First-principles data

When a (100)-oriented tetragonal Ga2CuLaMg surface [I-4m2] (6.4 Å thick layer) is calculated with r2SCAN meta-GGA, the electronic DOS in a window of about ±0.2 eV centered on the Fermi energy is 0.655 states/eV per atom.